According to r²SCAN, YCuF6 (R-3) has a shear modulus (Hill average) of 24.69 GPa, a Young's modulus (Hill average) of 55.81 GPa, an elastic constant C11 of 48.35 GPa, an elastic constant C12 of -6.35 GPa, an elastic constant C13 of 24.90 GPa and an elastic constant C33 of 82.74 GPa. According to MACE-MPA-0 (machine-learned potential), ordered Hf$_{0.5}$Ti$_{0.5}$NbSi$_{2}$ (Pmmm, No. 47) (remark: doubtful: the cell is unstable against strain in DFT) has a shear modulus (Hill average) of 39.52 GPa, a Young's modulus (Hill average) of 108.9 GPa, a Poisson's ratio (Hill average) of 0.378, a longitudinal speed of sound in a polycrystal of 5.430 km/s, a transverse speed of sound in a polycrystal of 2.403 km/s and an elastic Debye temperature of 321.1 K. At the PET-OMAD-S (machine-learned potential) level, Al$_{7}$AsP$_{2}$Sb$_{4}$ (R3m, No. 160) shows a shear modulus (Hill average) of 29.63 GPa, a Young's modulus (Hill average) of 76.14 GPa, an elastic constant C11 of 101.6 GPa, an elastic constant C12 of 38.38 GPa, an elastic constant C13 of 33.80 GPa and an elastic constant C33 of 116.1 GPa. At the PET-OMat-S (machine-learned potential) level, AlCo$_{4}$Nb (F-43m, No. 216) shows a shear modulus (Hill average) of 71.09 GPa, a Young's modulus (Hill average) of 191.2 GPa, an elastic constant C11 of 279.5 GPa, an elastic constant C12 of 167.4 GPa, an elastic constant C44 of 83.33 GPa and a Poisson's ratio (Hill average) of 0.344. At the PET-OMat-S (machine-learned potential) level, MgCdZn2Te4 (P3m1) shows a shear modulus (Hill average) of 15.65 GPa, a Young's modulus (Hill average) of 41.20 GPa, an elastic constant C11 of 58.34 GPa, an elastic constant C12 of 28.48 GPa, an elastic constant C13 of 22.26 GPa and an elastic constant C33 of 74.18 GPa. At the MACE-MPA-0 (machine-learned potential) level, AsLuSbY (R3m, No. 160) shows a shear modulus (Hill average) of 42.13 GPa, a Young's modulus (Hill average) of 104.9 GPa, an elastic constant C11 of 119.4 GPa, an elastic constant C12 of 36.38 GPa, an elastic constant C13 of 49.22 GPa and an elastic constant C33 of 110.3 GPa. According to PET-OMat-S (machine-learned potential), Sc$_{7}$Te$_{2}$V$_{2}$ (Imm2, No. 44) has a shear modulus (Hill average) of 28.89 GPa, a Young's modulus (Hill average) of 75.02 GPa, a Poisson's ratio (Hill average) of 0.298, a longitudinal speed of sound in a polycrystal of 4.763 km/s, a transverse speed of sound in a polycrystal of 2.553 km/s and an elastic Debye temperature of 299.0 K. According to GGA-PBEsol, F$_{6}$GaY (Fm-3m, No. 225) has a shear modulus (Hill average) of 39.22 GPa, a Young's modulus (Hill average) of 103.4 GPa, an elastic constant C11 of 238.3 GPa, an elastic constant C12 of 23.17 GPa and an elastic constant C44 of 16.78 GPa. According to PET-OMat-S (machine-learned potential), Se$_{3}$Sn$_{2}$Zn (Immm, No. 71) has a shear modulus (Hill average) of 11.27 GPa, a Young's modulus (Hill average) of 31.48 GPa, a Poisson's ratio (Hill average) of 0.397, a longitudinal speed of sound in a polycrystal of 3.325 km/s, a transverse speed of sound in a polycrystal of 1.375 km/s and an elastic Debye temperature of 158.3 K. According to PET-OMAD-S (machine-learned potential), HfZrAl4 (F-43m) has a shear modulus (Hill average) of 83.73 GPa, a Young's modulus (Hill average) of 200.8 GPa, an elastic constant C11 of 233.2 GPa, an elastic constant C12 of 50.06 GPa, an elastic constant C44 of 78.89 GPa and a Poisson's ratio (Hill average) of 0.199. At the PET-MAD-S 1.6 (machine-learned potential) level, CsFI (I4/mmm, No. 139) shows a shear modulus (Hill average) of 6.65 GPa, a Young's modulus (Hill average) of 17.79 GPa, an elastic constant C11 of 23.14 GPa, an elastic constant C12 of 9.72 GPa, an elastic constant C13 of 13.78 GPa and an elastic constant C33 of 60.65 GPa. According to PET-OMat-S (machine-learned potential), Sc5HfAg4 (P4/mmm) has a shear modulus (Hill average) of 31.17 GPa, a Young's modulus (Hill average) of 82.45 GPa, an elastic constant C11 of 105.8 GPa, an elastic constant C12 of 60.12 GPa, an elastic constant C13 of 67.07 GPa and an elastic constant C33 of 97.71 GPa.